DFT results

Formula & Symmetry & System & Theory & Average bond length from Al to its 12 closest atoms [Å] \\
\hline
intermetallic Li$_2$Al$_3$Ag$_3$ & Pmmn, no. 59 & 2/2 SL & r²SCAN & 2.805 \\